According to B2GP-PLYP-D3(BJ)//ωB97X-D3(BJ), the gas-phase dissociative electron attachment e⁻ + MgCl(OtBu) → Mg(OtBu) + Cl⁻ (remark: not checked against measurements) has a thermochemical threshold E<sub>th</sub>(0 K) of 1.21 eV.